KTaN2 (#33) by r2SCAN -> atomic volume 18.5 Å^3/atom
AcGaSiH (#156) by r2SCAN -> atomic volume 19.0 Å^3/atom